DFT results

Formula & Case & Theory & Remark & Result \\
\hline
tetragonal (P42/nmc) Hf0.5Zr0.5O2 with Tm on 12.5% of the cation sites and compensating vacancies on 3.12% of the O sites & stress-free, one quasi-random Hf14Zr14Tm4O62 cell & HSE06 & the same calculation in r2SCAN+rVV10 missed its lab check; the tetragonal cell is distorted, and is tetragonal only on average & average low-frequency dielectric constant at constant strain 31.8; smallest principal static relative permittivity, strain-clamped 23.6; middle eigenvalue of the static dielectric tensor at fixed strain 35.2; largest principal static relative permittivity ε^S 36.5 \\
Tb-doped monoclinic Hf$_{0.5}$Zr$_{0.5}$O$_2$ (P21/c) with Tb on 6.25% of cation sites and charge-compensating vacancies on 1.56% of O sites & stress-free, one quasi-random Hf15Zr15Tb2O63 cell & r2SCAN+rVV10 & - & average low-frequency dielectric constant at constant strain 18.2; smallest principal static relative permittivity, strain-clamped 15.4; middle eigenvalue of the static dielectric tensor at fixed strain 18.8; largest principal static relative permittivity ε^S 20.4 \\
monoclinic (P21/c) HfO2 with La on 3.12% of the cation sites and V on 3.12% of the cation sites & stress-free, one quasi-random Hf30LaVO64 cell & r2SCAN+rVV10 & - & average low-frequency dielectric constant at constant strain 19.7; smallest principal static relative permittivity, strain-clamped 15.4; middle eigenvalue of the static dielectric tensor at fixed strain 21.1; largest principal static relative permittivity ε^S 22.7 \\
BaTiO$_3$ in the perovskite structure with 1 H_i and 1 Ti-site Ga per 8 f.u. & lowest arrangement found, stress-free, space group P1, pseudocubic axes a ≤ b ≤ c, single domain at 0 K and fixed strain & r2SCAN+rVV10 with PBEsol's Born charges and ε∞ & this method missed its lab check; the cell is polar, so this may be a frozen ferroelectric's response & mean static relative permittivity 83.1; static dielectric constant along a 176; static permittivity in the b direction 41.1; total (ionic + electronic) dielectric constant in the c direction 32.5 \\